Mg2MnPd6 in P42/mnm was studied in r2SCAN, where its lowest formation energy of an A_B + B_A antisite defect pair equals 0.11 eV.

Within r2SCAN+rVV10, PbMgP2 in I-42d is found to have a lowest formation energy of an A_B + B_A antisite defect pair of 0.65 eV.

Zn2Ca in P6_3/mmc was studied in r2SCAN, where its lowest formation energy of an A_B + B_A antisite defect pair equals 1.81 eV.

antiperovskite Ca3BiN in Pm-3m was studied in r2SCAN, where its lowest formation energy of an A_B + B_A antisite defect pair equals 8.10 eV.

Within r2SCAN, SnAg2SrS4 in I222 is found to have a lowest formation energy of an A_B + B_A antisite defect pair of 0.72 eV.

Within r2SCAN+rVV10, CdTl2SiTe4 in I-42m is found to have a lowest formation energy of an A_B + B_A antisite defect pair of 0.61 eV.

Within r2SCAN, Co3MnYB in P6/mmm is found to have a lowest formation energy of an A_B + B_A antisite defect pair of 0.30 eV.

Within r2SCAN, ScCuS2 in P3m1 is found to have a lowest formation energy of an A_B + B_A antisite defect pair of 1.76 eV.

IrFe4 in R-3m (elements: metals) was studied in r2SCAN, where its lowest formation energy of an A_B + B_A antisite defect pair equals 0.11 eV.

HoRa2AsO6 in Fm-3m (elements: metals) was studied in r2SCAN, where its lowest formation energy of an A_B + B_A antisite defect pair equals 2.20 eV.

Within r2SCAN, Ga2Cu2Te3S in C2 is found to have a lowest formation energy of an A_B + B_A antisite defect pair of 0.84 eV.

Within r2SCAN, MgAg2GeTe4 in I-4 (elements: metals) is found to have a lowest formation energy of an A_B + B_A antisite defect pair of 0.18 eV.

Pb3CaTe4 in R-3m (elements: metals) was studied in r2SCAN, where its lowest formation energy of an A_B + B_A antisite defect pair equals -0.08 eV.

Cu2SrGeS4 in P3_221 was studied in r2SCAN (remark: another defect is cheaper), where its lowest formation energy of an A_B + B_A antisite defect pair equals 2.27 eV.

Within r2SCAN, Sc2GeO5 in C2/c is found to have a lowest formation energy of an A_B + B_A antisite defect pair of 1.75 eV.

Al3AuPa2 in P6_3/mmc was studied in r2SCAN, where its lowest formation energy of an A_B + B_A antisite defect pair equals 0.60 eV.

zircon-type ScVO4 in I41/amd (elements: metals) was studied in HSE06, where its lowest formation energy of an A_B + B_A antisite defect pair equals 5.42 eV.

Within r2SCAN, famatinite (Cu3SbS4) is found to have a lowest formation energy of an A_B + B_A antisite defect pair of 1.72 eV.

Within r2SCAN, Al2Sc in Cmmm is found to have a lowest formation energy of an A_B + B_A antisite defect pair of 1.61 eV.

Within r2SCAN, SmLiS2 in R-3m is found to have a lowest formation energy of an A_B + B_A antisite defect pair of 0.62 eV.

BiLuO2 in R-3m was studied in r2SCAN, where its lowest formation energy of an A_B + B_A antisite defect pair equals 3.16 eV.

Within r2SCAN, D022 VPd3 in I4/mmm is found to have a lowest formation energy of an A_B + B_A antisite defect pair of 0.51 eV.

Within r2SCAN, Al3Fe8 in R-3m is found to have a lowest formation energy of an A_B + B_A antisite defect pair of -0.17 eV.

NiErGe in Pnma was studied in r2SCAN, where its lowest formation energy of an A_B + B_A antisite defect pair equals 1.81 eV.